Fe2Ir (space group Cmcm) by PBEsol (remark: not the ground state; doubtful; without LO-TO splitting) => highest Γ-point phonon frequency 298 cm^-1
intermetallic CrRh2 (space group Cmcm, orthorhombic) by PBEsol (remark: without LO-TO splitting) => highest Γ-point phonon frequency 276 cm^-1
intermetallic Ru2RhPt (space group P4mm, tetragonal) by PET-MAD-S 1.6 (machine-learned potential) (remark: without LO-TO splitting) => highest Γ-point phonon frequency 215 cm^-1
Pb2CdO2I2 (space group C2/m, monoclinic) by rVV10 (remark: without LO-TO splitting) => highest Γ-point phonon frequency 414 cm^-1
ordered CdS0.2Se0.2Te0.6 (space group R3m, rhombohedral) by Stillinger-Weber (force field) (remark: without LO-TO splitting) => highest Γ-point phonon frequency 338 cm^-1
lanthanum manganese titanium germanide (LaMnTiGe2) (space group I-4m2, tetragonal) by PBEsol (remark: without LO-TO splitting) => highest Γ-point phonon frequency 293 cm^-1
barium vanadium nitride (BaVN3) (space group Cmcm, orthorhombic) by PET-OMat-S (machine-learned potential) (remark: without LO-TO splitting) => highest Γ-point phonon frequency 1211 cm^-1
VAu8 (space group I4/mmm) by PBEsol (remark: not the ground state; without LO-TO splitting) => highest Γ-point phonon frequency 186 cm^-1
intermetallic Mn4RhCo3 (space group I4/mmm, tetragonal) by PET-OMat-S (machine-learned potential) (remark: without LO-TO splitting) => highest Γ-point phonon frequency 297 cm^-1
intermetallic Mg4ZnSn3 (space group P4/mmm, tetragonal) by PET-OMAD-S (machine-learned potential) (remark: without LO-TO splitting) => highest Γ-point phonon frequency 199 cm^-1
La2OSe2 (space group Cmc21, orthorhombic) by PBEsol (remark: without LO-TO splitting) => highest Γ-point phonon frequency 352 cm^-1
intermetallic SrCa3Zn (space group Cm, monoclinic) by PBEsol (remark: without LO-TO splitting) => highest Γ-point phonon frequency 159 cm^-1